First-principles data

spiroffite-type Co2Te3O8, (111) surface plane, on: cation by r²SCAN → E_ads(NH3) on a metal or metalloid ion -1.13 eV
alpha-alumina, (0001) surface plane by r²SCAN → E_ads(NH3) on a metal or metalloid ion -1.65 eV
Zr3SnO8 (space group P-43m, No. 215), (111) surface plane by r²SCAN (remark: with the NH3 split) → E_ads(NH3) on a metal or metalloid ion -1.67 eV
CaV2O4 (space group Fddd, No. 70), (001) surface plane by r²SCAN+U → E_ads(NH3) on a metal or metalloid ion -0.87 eV
YVO3 (space group Pnma), (121) surface by r²SCAN → E_ads(NH3) on a metal or metalloid ion -1.35 eV
MgCoAs2O7 (space group P1), (1-11) surface, on: cation by r²SCAN+U → E_ads(NH3) on a metal or metalloid ion -1.62 eV
LuInO3 (space group P63cm, No. 185), (11-20) surface plane by r²SCAN → E_ads(NH3) on a metal or metalloid ion -1.07 eV